DFT results

compound & symmetry & system & theory & remark & result \\
\hline
Cr$_{2}$MnSrO$_{8}$ & P$\bar{3}$ & $\mathrm{Mo_{Cr}}$ center, on 1 of 6 sublattice sites & AM05 & not the ground state & computed E$_{gap}$ (HOMO-LUMO) 0.801 eV \\
hexagonal ScHfPd$_6$ & P6$_3$/mmc, #194 & - & LDA & - & DOS within ~0.4 eV of E$_F$ 0.486 states/eV per atom \\
tetragonal Mg$_4$Au$_3$Ga & P4/mmm, #123 & (110) surface, 11.6 Å thick film & PBEsol+D3(BJ) & doubtful: it includes the strain energy of another functional's geometry & E$_{surf}$ 1.40 J m⁻² \\
Ag2CdSnS4 & Pmn21 & Li substituting for Ag, 1 in 8 & vdW-DF2 & doubtful: it includes the strain energy of another functional's geometry & ΔE$_{sub}$ -2.37 eV \\
tetragonal SrCa$_2$Cu$_2$ & P4/mbm, #127 & La$_{\mathrm{Sr}}$, 1-in-6 replacement & r2SCAN+D4 & - & DOS within ~0.4 eV of E$_F$ 0.682 states/eV per atom \\
monoclinic W$_2$Ni$_3$IrCo$_2$ & Pm, #6 & - & r²SCAN & - & θ$_D$ from the mean sound velocity 413.4 K \\
cubic TiRuNiAl & F$\bar{4}$3m, #216 & neutral Vac$_{\mathrm{Ni}}$, 32-site supercell, all Δμ = 0 relative to the elemental phases & SevenNet-0 (machine-learned potential) & - & E$_{form}$ 1.57 eV \\
orthorhombic BaMgO$_2$ & Pnma, #62 & (001) surface, 6.0 Å thick film & GGA-PBEsol & - & E$_{surf}$ 0.82 J m⁻² \\
B8 AlP & - & Ir$_{\mathrm{Al}}$, 1-in-24 replacement & rev-vdW-DF2 & - & DOS within ~0.4 eV of E$_F$ 0.164 states/eV per atom \\
tetragonal K$_2$AgBr$_5$ & I4mm, #107 & - & GGA-PBEsol & doubtful: the gap is so narrow that the bands may be inverted & average electron effective mass 0.32 mₑ \\
PtPd2Ag3 & P-3m1 & Cu substituting for Pd (next to 6 Ag and 6 Pd), 25% Cu & vdW-DF3-opt1 & doubtful & DOS within ~0.4 eV of E$_F$ 0.498 states/eV per atom \\
hexagonal BaCa$_3$Pd & P6$_3$/mmc, #194 & (10$\bar{1}$0) surface, 21.1 Å thick film & vdW-DF2 & doubtful: it includes the strain energy of another functional's geometry & E$_{surf}$ 0.35 J m⁻² \\
orthorhombic InGa$_5$P$_2$As$_4$ & Pmm2, #25 & neutral P$_{\mathrm{As}}$ (site 3 of 4), supercell of 24 atoms & r²SCAN & - & mean outward NN displacement Δr around the defect -0.058 Å; largest displacement of a host atom 0.060 Å \\
orthorhombic MgPd$_2$As & Cmcm, #63 & (001) surface, 3.6 Å thick film & r²SCAN & - & E$_{surf}$ 1.35 J m⁻² \\
tetragonal ZrTi$_2$Pd$_4$Sb$_4$ & I$\bar{4}$2m, #121 & - & PET-MAD-S 1.6 (machine-learned potential) & - & volume 21.9 Å³ per atom \\
Ni$_5$GaSe$_2$ & - & sheet & r2SCAN+rVV10 & - & work function 4.92 eV \\
tetragonal Ti$_2$CrIr & P4/mmm, #123 & - & HSE06 & - & computed energy gap 0.00 eV \\
Sr2Ni3AuSb4 & C222 & - & HSE06 & - & DOS within ~0.4 eV of E$_F$ 0.379 states/eV per atom \\
monoclinic Ag$_2$HgSiS$_3$Se & Cm, #8 & (010) surface, 11.8 Å thick film & HSE06 & - & average distance from each atom to its closest neighbor 2.293 Å; height difference between the highest and lowest nuclei in the film 11.60 Å; shortest interatomic distance d$_{min}$ 2.054 Å \\
cubic Sc$_6$Ga$_2$O & Fm$\bar{3}$m, #225 & - & LDA & - & computed energy gap 0.00 eV \\
rhombohedral ordered InP$_{0.25}$As$_{0.75}$ & R$\bar{3}$m, #166 & (10$\bar{1}$0) surface, 3.4 Å thick film & LDA & - & work function 4.61 eV \\
monoclinic Hg$_2$Zn$_3$Se$_4$Te & Cm, #8 & - & HSE06 & - & computed maximum gap around the Fermi energy 0.671 eV; computed E$_{gap}$ (HOMO-LUMO) 0.671 eV \\
monoclinic GeC & P2/m, #10 & - & HISS & - & computed lowest direct bandgap 1.330 eV \\
orthorhombic ZnSn$_4$ & Ccce, #68 & (001) surface, 9.8 Å thick film & HSE06 & doubtful & DOS within ~0.2 eV of E$_F$ 0.326 states/eV per atom \\
LiNbO3-type ZnGeO3 & R3c & - & LDA & - & directionally averaged hole effective mass (harmonic mean) 2.603 mₑ \\
rhombohedral Cd$_3$Zn$_4$S$_4$Se$_3$ & R3m, #160 & neutral Vac$_{\mathrm{Cd}}$ (site 3 of 3), supercell of 42 atoms & LC-ωPBE & doubtful: the run may have ended in a false, metastable or unconverged electronic or spin state & computed maximum gap around the Fermi energy 2.560 eV; computed E$_{gap}$ (HOMO-LUMO) 0.000 eV; total spin moment m$_s$ of the cell 0.000 μB; maximum site-projected spin moment 0.132 μB \\
tetragonal Ca$_2$Ag & I4/mmm, #139 & (100) surface, 5.5 Å thick film & GGA-PBEsol & - & E$_{surf}$ 0.78 J m⁻² \\
tetragonal FeZn$_2$ & I4$_1$/amd, #141 & (001) surface, 5.4 Å thick film & r²SCAN & - & E$_{surf}$ 1.91 J m⁻² \\
orthorhombic KMgTlSiTe$_4$ & I222, #23 & Ag$_{\mathrm{Mg}}$, 1-in-4 replacement & PET-OMat-S (machine-learned potential) & - & ΔE$_{sub}$ 1.73 eV \\
V4N2PAs & P-6m2 & (11-20) surface, 4.5 Å film & HSE06 & doubtful: it includes the strain energy of another functional's geometry & E$_{surf}$ 1.50 J m⁻² \\
orthorhombic Sr$_2$Ag$_4$SnGe$_3$ & C222, #21 & Li$_{\mathrm{Ag}}$ (site 1 of 3), 1-in-12 replacement & r²SCAN & - & ΔE$_{sub}$ -0.39 eV \\
Ti4C2SbP & P-6m2 & neutral P vacancy, 32-atom cell, from the pure elements & MS-PBEl & doubtful: it includes the strain energy of another functional's geometry & E$_{form}$ 2.57 eV \\